Calculated properties

| Formula | Symmetry | System | Theory | Remark | γ$_{surf}$ [J/m²] |
|---|---|---|---|---|---|
| (100) monoclinic AlGa$_2$In$_3$P$_6$ surface | C2, no. 5 | slab thickness = 18.0 Å | PBEsol | - | 0.75 |
| (010) orthorhombic SnS surface | Pnma, no. 62 | slab thickness = 6.0 Å | PBE+rVV10L | doubtful: it includes the strain energy of another functional's geometry | 0.55 |
| (11$\bar{2}$0) AlB2-type HfB$_2$ surface | - | slab thickness = 9.4 Å | PBEsol | - | 4.01 |
| beta-GaAlO3 | C2/m | (001) surface, 11.2 Å film | PBE | - | 1.94 |
| Hg3O2Cl2 | P21/c | (001) surface, 12.8 Å film | PBE | doubtful: the cells may differ in a second way, such as a distortion that only some of them made, so their differences needn't come from the stated change | 0.01 |
| (110) tetragonal ordered Mg$_{0.5}$Zn$_{0.5}$O surface | P4/mmm, no. 123 | slab thickness = 8.6 Å | SevenNet-l3i5 (machine-learned potential) | - | 0.68 |
| (100) monoclinic ordered NiGe$_{0.5}$Si$_{0.5}$ surface | P2$_1$, no. 4 | slab thickness = 13.8 Å | MACE-MPA-0 (machine-learned potential) | - | 0.72 |
| (110) cubic MoOS surface | F$\bar{4}$3m, no. 216 | slab thickness = 7.8 Å | PBE | - | -0.62 |
| (11$\bar{2}$0) trigonal Al$_4$N$_3$P surface | P3m1, no. 156 | slab thickness = 6.5 Å | r2SCAN | - | 1.06 |
| (101) tetragonal Bi$_2$O$_2$Se surface | I4/mmm, no. 139 | slab thickness = 7.4 Å | PW91 | doubtful: it includes the strain energy of another functional's geometry | 0.54 |
| (11$\bar{2}$0) trigonal In$_4$Li$_5$ surface | P$\bar{3}$m1, no. 164 | slab thickness = 9.4 Å | LDA | doubtful: it includes the strain energy of another functional's geometry | 0.77 |
| IrPtSi2 | Pmn21 | (100) surface, 3.5 Å film | LDA | doubtful: it includes the strain energy of another functional's geometry | 1.79 |